First-principles data

β-Si<sub>3</sub>N<sub>4</sub>(0001) with OH and NH coverages of 6.0 and 6.0 nm⁻², etch step (*N)2SiF2 + HCl(g) → (*N)SiClF2 + *NH (HCl breaking the Si-N back bond; once the site has reacted with 1 HF; the site also has a dative bond to *NH2), simulation cell of 1.50 nm² by r2SCAN+rVV10 (remark: not checked against measurements; a proton is already shared or passed in the adsorbed state; other bonds change too; the surface is metastable, as it has a lower form) → initial-state adsorption energy E<sub>ad</sub> (negative for binding) -0.67 eV
hydroxylated bixbyite In<sub>2</sub>O<sub>3</sub>(111) (3.4 bridging OH nm⁻²), reaction O-H* + Si2Cl6 → O-Si(SiCl3)Cl2* + HCl (first ligand exchange; SiCl3 = trichlorosilyl), A = 1.78 nm² per surface cell by rev-vdW-DF2//r2SCAN+rVV10 (remark: not checked against measurements; a more strongly bound state lies off this path) → pre-reaction adsorption energy, negative when bound -1.26 eV
α-cristobalite SiO<sub>2</sub>(101) surface with 4.9 single silanol groups/nm², reaction O-Si(NMe2)3* + H2O → O-Si(NMe2)2(OH)* + HNMe2 (co-reactant's ligand exchange; following O-H* + Si(NMe2)4 → O-Si(NMe2)3* + HNMe2; the grafted Si is bonded to one O of the surface), in-plane supercell area of 1.63 nm² by HSE06-D3(BJ)//r2SCAN+rVV10 (remark: not checked against measurements) → reactant E<sub>ad</sub> (negative for exothermic adsorption) -0.70 eV, net energy change from isolated reactants to isolated products -0.40 eV, net energy change from isolated reactants to isolated products at the most favorable site examined -0.58 eV, energy change on going from infinitely separated reactants to surface-bound products, before any desorb -0.82 eV, desorption energy E<sub>des</sub> of the gaseous product 0.42 eV
Ge(111), with one H on each top Ge atom, etch step (*Ge)SiHCl2 + H(g) → *Ge• + SiH2Cl2(g) (H• breaking the last Si-Ge back bond, from the Si side), 1.25 nm² cell by HSE06-D3(BJ)//r2SCAN+rVV10 with a CCSD(T) cluster correction (remark: not checked against measurements) → binding energy of the reactant on the surface before reaction (negative if bound) 0.00 eV
bare (0001) surface of hexagonal La<sub>2</sub>O<sub>3</sub>, etch step CH2F2(g) → CH2F (on 1 La and 1 O) + F (on 3 La), with the surface's La-O formed (CH2F2 breaking its C-F bond), simulation cell of 1.20 nm² by HSE06-D3(BJ)//r2SCAN+rVV10 (remark: not checked against measurements) → initial-state adsorption energy E<sub>ad</sub> (negative for binding) -0.38 eV, ΔE (separated reactants → product) -1.90 eV
fluorinated monoclinic HfO2(-111), with 18.3 F per nm², ligand transfer F* + SiF2Cl2 → Cl* + SiF3Cl, which hands Cl to a top Hf atom (originally bonded to 5 F and 3 O), 1.31 nm² cell by ωB97M-V//r2SCAN+rVV10 (remark: not checked against measurements; the starting site has a lower form; the surface is metastable, as it has a lower form) → binding energy of the reactant on the surface before reaction (negative if bound) -0.58 eV, E(adsorbed products) − E(separated reactants) -0.18 eV, reaction energy from the separated reactants to the separated products, in the surface's lowest form found -0.16 eV
clean GaAs(110), strained by +1.5% in its plane, reaction AsH3(g) → AsH2* + H* (dissociative adsorption; AsH2 goes to the Ga atom and H to the As atom) at two bonded surface atoms (bare Ga and bare As), 1.39 nm² cell by ωB97M-V//r2SCAN+rVV10 (remark: not checked against measurements) → pre-reaction adsorption energy, negative when bound -0.67 eV, reaction energy ΔE, separated reactants → product -0.78 eV
amorphous Si2N2O with 1.7 NH2, 3.4 OH and 3.4 NH per nm², reaction NH2* + N2H4 → NHNH2* + NH3 (surface group's replacement), 1.18 nm² cell by RPBE//r2SCAN+rVV10 (remark: not checked against measurements; one patch of a glass that a learned potential made) → reactant E<sub>ad</sub> (negative for exothermic adsorption) -0.18 eV, net energy change from isolated reactants to isolated products at the most favorable site examined -0.08 eV
β-ZrF4(100), ligand transfer F* + CH3COCl → Cl* + CH3COF, which hands Cl to a top Zr atom (originally bonded to 6 F), 1.54 nm² cell by r2SCAN+rVV10 (remark: not checked against measurements) → binding energy of the reactant on the surface before reaction (negative if bound) -1.31 eV, energy of reaction between the separated reactants and the separated products 0.09 eV, E(adsorbed products) − E(separated reactants) -0.43 eV, desorption energy (E<sub>des</sub>) of the gas-phase product 0.52 eV
clean β-Ga<sub>2</sub>O<sub>3</sub>(010), reaction H2 → H* + H* (dissociative adsorption), A = 1.37 nm² per surface cell by rev-vdW-DF2//r2SCAN+rVV10 (remark: not checked against measurements) → pre-reaction adsorption energy, negative when bound -0.18 eV, energy change from the separated reactants to the product, at the best site located -1.41 eV
clean GaN(10-10) slab, etch step *GaCl + Cl2(g) → *GaCl-Cl + Cl (on 1 N), where Cl is shared with Ga (Cl2 splitting its Cl-Cl bond; once the site has reacted with 1 Cl2), surface area of 0.99 nm² per cell by rev-vdW-DF2//r2SCAN+rVV10 (remark: not checked against measurements) → binding energy of the reactant on the surface before reaction (negative if bound) -0.75 eV
GeO<sub>2</sub>(110) (rutile, P4_2/mnm, clean surface), etch step CH3F(g) → CH3 (on 1 O) + F (on 1 Ge) (CH3F breaking its C-F bond), simulation cell of 1.07 nm² by rev-vdW-DF2//r2SCAN+rVV10 (remark: not checked against measurements; sensitive to the slab's thickness) → initial-state adsorption energy E<sub>ad</sub> (negative for binding) -0.66 eV, ΔE (separated reactants → product) -1.73 eV
bare NiO(100), ligand transfer O* + SF4 → O-SF3* + F*, which hands F to a top Ni atom (originally bonded to 5 O), 1.38 nm² cell by rev-vdW-DF2//r2SCAN+rVV10 (remark: not checked against measurements) → binding energy of the reactant on the surface before reaction (negative if bound) -0.81 eV, ΔE<sub>rxn</sub> (separated reactants → product) -0.77 eV
Cl-terminated Si<sub>0.5</sub>Ge<sub>0.5</sub>(100)-(2×1) with one Cl per dimer atom, etch step (*Si)2SiCl2 + Cl2(g) → (*Si)SiCl3 + *SiCl (Cl2 breaking the Si-Si back bond; once the site has reacted with 1 Cl2), reacting Si initially bonded to two Cl (2.04, 2.06 Å) and two Si (2.33, 2.33 Å), breaking the 2.33 Å bond, cell area 1.22 nm² by HSE06-D3(BJ)//r2SCAN+rVV10 with a ωB97M-V cluster correction (remark: not checked against measurements; includes the strain of a crowded layer; one random arrangement of the alloy) → initial-state adsorption energy E<sub>ad</sub> (negative for binding) -0.19 eV, ΔE (separated reactants → product) -2.78 eV
diamond(100)-(2×1), with one H on each dimer atom, etch step (*C)2(*CH)CH + H2O(g) → (*C)(*CH)CH(OH) + *CH (H2O breaking the C-C back bond), 1.01 nm² cell by RPBE//r2SCAN+rVV10 (remark: not checked against measurements) → initial-state adsorption energy E<sub>ad</sub> (negative for binding) 0.06 eV, ΔE (separated reactants → product) 4.10 eV
MgF<sub>2</sub>(110) slab, ligand transfer F* + AlCl(CH3)2 → CH3* + AlFCl(CH3), which hands CH3 to a top Mg atom (originally bonded to 5 F), surface area of 1.58 nm² per cell by rev-vdW-DF2//r2SCAN+rVV10 (remark: not checked against measurements) → binding energy of the reactant on the surface before reaction (negative if bound) -1.68 eV, E(adsorbed products) − E(separated reactants) -0.42 eV, reaction energy from the separated reactants to the separated products, in the surface's lowest form found 1.54 eV
Si(100)-(2×1), with one H on each dimer atom, etch step (*Si)2(*SiH)Si• + PF5(g) → (*Si)2(*SiH)SiF + PF4(g) (the dangling bond taking F from PF5), 1.18 nm² cell by RPBE//r2SCAN+rVV10 (remark: not checked against measurements) → initial-state adsorption energy E<sub>ad</sub> (negative for binding) 0.23 eV
clean mixed-dimer 2×4 reconstruction of InP(001), reaction H2Se(g) → SeH* + H* (dissociative adsorption; SeH goes to the In atom and H to the P atom) at the two atoms of one dimer (bare In and bare P), in-plane supercell area of 2.77 nm² by HSE06-D3(BJ)//r2SCAN+rVV10 (remark: not checked against measurements) → reactant E<sub>ad</sub> (negative for exothermic adsorption) -0.65 eV, product energy relative to the isolated reactants -1.47 eV
MgCl<sub>2</sub>(10-14) slab, ligand transfer Cl* + Zn(C2H5)2 → C2H5* + ZnCl(C2H5), which hands C2H5 to a top Mg atom (originally bonded to 5 Cl), surface area of 1.56 nm² per cell by RPBE//r2SCAN+rVV10 (remark: not checked against measurements) → binding energy of the reactant on the surface before reaction (negative if bound) 0.43 eV, E(adsorbed products) − E(separated reactants) 1.68 eV, reaction energy from the separated reactants to the separated products, in the surface's lowest form found 1.11 eV
clean anatase TiO<sub>2</sub>(101), reaction AlCl3 → AlCl2* + Cl* (dissociative adsorption), in-plane supercell area of 1.16 nm² by RPBE//r2SCAN+rVV10 (remark: not checked against measurements) → reactant E<sub>ad</sub> (negative for exothermic adsorption) -1.26 eV, product energy relative to the isolated reactants -0.83 eV, energy of reaction from the separated reactants to the product, minimized over the sites tried -1.08 eV
AlN(10-10), with one OH on each top Al and one H on each top N, reaction O-H* + InMe3 → O-InMe2* + CH4 (first ligand exchange), 0.93 nm² cell by rev-vdW-DF2//r2SCAN+rVV10 (remark: not checked against measurements) → pre-reaction adsorption energy, negative when bound -0.78 eV, E(separated products) − E(separated reactants) -1.68 eV, reaction energy excluding product desorption (separated reactants to adsorbed products) -1.78 eV, E<sub>des</sub> of the gaseous product 0.11 eV
clean (110)-oriented InAs surface, reaction CBr4(g) → CBr3* + Br* (dissociative adsorption; CBr3 goes to the In atom and Br to the As atom) at two bonded surface atoms (bare In and bare As), A = 1.57 nm² per surface cell by rev-vdW-DF2//r2SCAN+rVV10 (remark: not checked against measurements) → pre-reaction adsorption energy, negative when bound -0.61 eV, energy change from the separated reactants to the product, at the best site located -2.13 eV
bare α-Al2O3(0001), reaction SiH2Cl2 → SiH2Cl* + Cl* (dissociative adsorption), in-plane supercell area of 1.37 nm² by RPBE//r2SCAN+rVV10 (remark: not checked against measurements) → reactant E<sub>ad</sub> (negative for exothermic adsorption) 0.01 eV, product energy relative to the isolated reactants -0.95 eV, energy of reaction from the separated reactants to the product, minimized over the sites tried -1.27 eV
bare Pd(111), reaction H2 → H* + H* (dissociative adsorption), 1.05 nm² cell by RPBE//r2SCAN+rVV10 (remark: not checked against measurements; its electronic state is in doubt) → pre-reaction adsorption energy, negative when bound 0.04 eV, reaction energy ΔE, separated reactants → product -0.75 eV, energy change from the separated reactants to the product, at the best site located -0.80 eV
InF<sub>3</sub>(01-12) slab, ligand transfer F* + TiCl4 → Cl* + TiFCl3, which hands Cl to a top In atom (originally bonded to 6 F; already with 1 Cl in place of as many F), surface area of 1.17 nm² per cell by ωB97M-V//r2SCAN+rVV10 (remark: not checked against measurements) → binding energy of the reactant on the surface before reaction (negative if bound) -1.77 eV, energy of reaction between the separated reactants and the separated products -0.24 eV
bare Pt(111) surface, reaction CoCp(CO)2 → Co(C5H5)(CO)* + CO* (dissociative adsorption), A = 1.07 nm² per surface cell by rev-vdW-DF2//r2SCAN+rVV10 (remark: not checked against measurements; its electronic state is in doubt) → pre-reaction adsorption energy, negative when bound -2.65 eV
GaF<sub>3</sub>(01-12), fivefold site, ligand transfer F* + SiCl(CH3)3 → Cl* + SiF(CH3)3, which hands Cl to a top Ga atom (originally bonded to 5 F), surface area of 2.01 nm² per cell by r2SCAN+rVV10 (remark: not checked against measurements) → binding energy of the reactant on the surface before reaction (negative if bound) -1.27 eV, E(adsorbed products) − E(separated reactants) -1.56 eV
clean (110) facet of GaSb, etch step *Ga + *SbH2 + HCl(g) → *Ga-Cl + SbH3(g) (HCl turning SbH2 into SbH3; once the site has reacted with 2 HCl), simulation cell of 1.58 nm² by rev-vdW-DF2//r2SCAN+rVV10 (remark: not checked against measurements) → initial-state adsorption energy E<sub>ad</sub> (negative for binding) -0.39 eV, net energy change from isolated reactants to isolated products 0.73 eV, net energy change from separated reactants to separated products at the best site located -0.22 eV, final-state energy relative to the separated reactants (products still adsorbed) 0.08 eV
SnF4(001), ligand transfer F* + BCl3 → Cl* + BFCl2, which hands Cl to a top Sn atom (originally bonded to 6 F; already with 1 Cl in place of as many F), 1.65 nm² cell by HSE06-D3(BJ)//r2SCAN+rVV10 (remark: not checked against measurements) → binding energy of the reactant on the surface before reaction (negative if bound) -0.29 eV, E(adsorbed products) − E(separated reactants) 0.51 eV, reaction energy from the separated reactants to the separated products, in the surface's lowest form found -0.05 eV
LiF(100) slab, ligand transfer F* + BCl3 → Cl* + BFCl2, which hands Cl to a top Li atom (originally bonded to 5 F), surface area of 1.18 nm² per cell by RPBE//r2SCAN+rVV10 (remark: not checked against measurements) → binding energy of the reactant on the surface before reaction (negative if bound) 0.08 eV, energy of reaction between the separated reactants and the separated products -0.09 eV, E(adsorbed products) − E(separated reactants) 0.04 eV, desorption energy (E<sub>des</sub>) of the gas-phase product -0.12 eV
clean RuO<sub>2</sub>(110) slab, etch step CH3Cl(g) → CH3 (on 1 Ru) + Cl (on 1 Ru) (CH3Cl breaking its C-Cl bond), surface area of 1.18 nm² per cell by RPBE//r2SCAN+rVV10 (remark: not checked against measurements; its electronic state is in doubt; r2SCAN+rVV10's magnetism here may be an artefact) → binding energy of the reactant on the surface before reaction (negative if bound) -0.15 eV, ΔE<sub>rxn</sub> (separated reactants → product) 0.06 eV